Simulation summary

α-cristobalite SiO2(101) slab terminated by 4.9 single Si–OH groups per nm² of surface, etch step (*O)2SiF2 + H2(g) → (*O)SiHF2 + *OH (H2 breaking the Si-O back bond; once the site has reacted with 1 HF), 1.63 nm² supercell; rev-vdW-DF2//r²SCAN+rVV10 (remark: r2SCAN+rVV10 missed its lab check on barriers); ΔE‡ relative to the adsorbed reactants 2.27 eV; energy of the transition state with respect to the infinitely separated reactants 2.17 eV; reverse barrier 1.28 eV
solid Fe(C7H16N3)2(tmeda) (C7H16N3 has SMILES CC(C)[N-]N=NC(C)(C)C), crystalline molecular solid, C2/c symmetry, primitive-cell Z = 2; rev-vdW-DF2; average iron–nitrogen bond length 2.180 Å; nearest C–H distance between neighboring molecules 2.75 Å; shortest intermolecular H···H distance 2.21 Å; shortest intermolecular C···C distance 3.70 Å
cleavage of the Si–N bond of the silicon nitride cluster model Si(NH2)2F-NHSiH3 by HCl in aqueous solution, with 3 extra water molecules treated explicitly, 1 mol L⁻¹ preassembled etchant, via an associative pathway; PBE0-D3(BJ)/SMD//B3LYP-D4 (remark: this method missed its lab check); G_rel of the 3rd intermediate (adduct, T = 25 °C, zero at isolated reactants) -58.8 kJ/mol; relative Gibbs energy of TS4 (Si-Cl bond forming, 25 °C, separated reactants = 0) 14.1 kJ/mol; ΔG(INT4) vs. separated reactants (adduct, 25 °C) -5.6 kJ/mol; Gibbs free energy of the fifth transition state (Si–N bond cleavage) relative to the separated reactants at 25 °C 16.5 kJ/mol; Gibbs free energy of the product complex relative to the separated reactants at 25 °C -31.9 kJ/mol
scission of SiCl2CH2CHCH2* into SiClCH2CHCH2* and Cl* on the (011) face of IrSi terminated by Si (axes b < a < c); RPBE//rev-vdW-DF2 (remark: not checked against measurements); reaction energy E_rxn, non-interacting separate adsorbates -0.42 eV
α-alumina (R-3c), Cu replacing Al, q = -2, Cu displaced from the lattice site after relaxation; PBEsol (partly with r²SCAN force constants) + T-matrix (remark: not checked against measurements; the defect's scattering is probably a little low; a weak resonance can come from the cell's size); frequency of resonant phonon scattering 2.6 THz
the gas-phase ion-pair formation e⁻ + N2H4 → NH2⁺ + NH2⁻ + e⁻, parent molecule: hydrazine; ωB97M-V//ωB97X-D3(BJ) (remark: not checked against measurements); thermochemical reaction threshold ΔE(0 K) 13.22 eV
Cs adatom on free-standing h-BN monolayer containing a four-atom nanopore (one N and its three nearest neighbours) with O in place of its 6 rim atoms, at the first-order saddle point of the penetration path; r²SCAN+rVV10; sheet deformation energy 0.64 eV
intermediate structure in the gas-phase conversion of CuI and H2 into CuH2I by oxidative addition, singlet, both breaking and forming bonds present; ωB97X-D3(BJ); entropy with respect to the infinitely separated reactants (298 K, 1 bar) -103.4 J/(mol K); overall charge on the first reactant's atoms by Hirshfeld (stockholder) partitioning -0.08 e
body-centered cubic vanadium; RPBE + Boltzmann transport (remark: the mean free path is too short for Boltzmann transport to be reliable); resistivity due to electron-phonon scattering at 295 K 25.7 μΩ cm; resistivity due to electron-phonon scattering at 373 K 32.9 μΩ cm; resistivity due to electron-phonon scattering at 673 K 58.5 μΩ cm
a-InZnO (In:Zn = 1:1), In atom (bonded to 6 O; 3.29 Å from the defect) at an O vacancy holding one H (charge +1; as H on metal; the missing O was bonded to 1 In and 3 Zn; nearest metals Zn at 1.7 Å, In at 2.2 Å, Zn at 2.4 Å, Zn at 2.5 Å and In at 3.3 Å); HSE06 on r²SCAN geometries (remark: such values missed their lab check, which had only other elements; a learned potential made the glass); ¹¹⁵In quadrupolar coupling constant C_Q 220 MHz
amorphous In-Ga-Zn oxide (In:Ga:Zn = 3:1:1), O atom (bonded to 2 In and 1 Zn at 2.09 to 2.12 Å), defect-free, quenched sample 1; r²SCAN with semicore states (remark: such values missed their lab check; a learned potential made the glass); C_Q(¹⁷O) -2.13 MHz
1H-NbS2 monolayer, free-standing, with one top-side S point vacancy and one Ru atom, at the first-order saddle point of the penetration path; rev-vdW-DF2; sheet deformation energy 3.24 eV
MoP (P-6m2), free-standing 1.12 nm thick (10-10) film, 8 atomic layers, unlike faces with the top one P-terminated, with 9.7 N atoms/nm² adsorbed in an ordered layer on the top face; r2SCAN (remark: the adsorbed layer is unstable against desorbing as molecules); DOS at EF per conductor atom 0.453 states/(eV atom)
bare Cu(111) surface, reaction HfCp(NMe2)3 → C11H22HfN3* + H* (by C-H scission; HfCp(NMe2)3 = (cyclopentadienyl)tris(dimethylamido)hafnium) at a full inhibitor layer of 3-hexyne (bound by hexyne → C6H9* + ½ H2; 2.7 per nm²), 1.48 nm² surface unit cell; r²SCAN+rVV10 (remark: an unconfirmed saddle; the inhibitors move aside, over an unknown barrier); Bader charge of the reacting Cu atom at the transition state 0.06 e; Bader charge of the reacting C atom at the transition state 0.53 e; Bader charge of the reacting H atom at the transition state -0.26 e
the gas-phase reaction In(OiPr)3 + H2O → In(OH)(OiPr)2 + iPrOH; CCSD(T)//PBE0-D3(BJ) (remark: not checked against measurements); reaction enthalpy change, ΔH_rxn (298 K) 10.1 kJ/mol
otherwise clean Si(001)-2×1 with one Ge atom occupying the closest equivalent top site that is not bonded to the site, reaction H* + H* → H2(g) (recombinative desorption) at neighbouring atoms of two dimers in one row (Si-H and Si-H), surface cell area 2.36 nm²; rev-vdW-DF2//r²SCAN+rVV10 (remark: r2SCAN+rVV10 missed its lab check on barriers; a bare dimer is flat rather than buckled in some state); activation energy Ea 2.01 eV; activation energy of the reverse reaction starting from the adsorbed products 0.06 eV